At the GGA-PBEsol level, Mn3Pb [P63/mmc] (at 2 GPa) shows a V/N of 13.8 Å³ per atom.